Simulation summary

When VNbO4 [Cmmm] is calculated with DFT (PBEsol), the V/N is 10.8 Å³/atom.

We ran MS2 on Fe2CoNiB4 [Pm] and found that its average DOS within approximately ±0.4 eV of the Fermi level is 0.417 states/eV per atom, its spin polarization ratio near the Fermi energy is -24.66 % and its maximum local spin moment is 1.031 μB.